First-principles data

SevenNet-l3i5 (machine-learned potential) predicts that Zn3Cd2MgO6 (R3) has a transverse sound velocity v_t of the polycrystalline aggregate of 2.382 km/s and a Debye temperature Θ_D from the average sound velocity of 333.2 K. SevenNet-l3i5 (machine-learned potential) gives GaAlInSc2N5 (C2/m) a transverse sound velocity v_t of the polycrystalline aggregate of 3.880 km/s and a Debye temperature Θ_D from the average sound velocity of 582.9 K.